First-principles data

When Si(NCO)4 adsorbed on a full inhibitor layer of (dimethylamino)trimethylsilane (bound by SiMe3(NMe2) → SiC5H14N* + ½ H2; 1.9 per nm²), less one molecule per cell, on bare ruthenium(0001) (1.57 nm² supercell) is calculated with r2SCAN+rVV10, the closest approach of the molecule's N to any surface Ru atom is 2.13 Å, the closest approach of the molecule's C to any surface Ru atom is 2.05 Å, the vertical position of the precursor's Si atom relative to the topmost non-hydrogen atom of the unperturbed layer, positive above is -1.8 Å and the sum of the Bader net atomic charges over the adsorbed molecule is -1.67 e.